Computed values

a-Sb0.59S0.29Te0.12 by r2SCAN+rVV10 (remark: a learned potential made the glass; this method failed its lab check; its conductivities tend to be low) → Allen–Feldman thermal conductivity κAF at T = 100 K 0.147 W m-1 K-1, Allen–Feldman thermal conductivity κAF at T = 150 K 0.155 W m-1 K-1, Allen–Feldman thermal conductivity κAF at T = 200 K 0.159 W m-1 K-1, Allen–Feldman thermal conductivity κAF at T = 250 K 0.160 W m-1 K-1, Allen–Feldman thermal conductivity κAF at T = 400 K 0.163 W m-1 K-1, Allen–Feldman thermal conductivity κAF at T = 500 K 0.163 W m-1 K-1